Simulation summary

Task: estimate the hybrid DFT (HSE06) result for triclinic CdPb<sub>2</sub>O<sub>2</sub>BrCl (P-1, no. 2) (remark: doubtful: it includes the strain energy of another functional's geometry).
Answer: energy of mixing from Pb2CdO2Cl2 and Pb2CdO2Br2 in the C2/m structure 0.914 meV/atom

Q: What does B3PW91 give for triclinic Cd<sub>2</sub>Pb<sub>4</sub>O<sub>4</sub>BrCl<sub>3</sub> (P1, no. 1) (remark: doubtful: it includes the strain energy of another functional's geometry)?
A: The energy of mixing from Pb2CdO2Cl2 and Pb2CdO2Br2 in the C2/m structure is 1.131 meV/atom.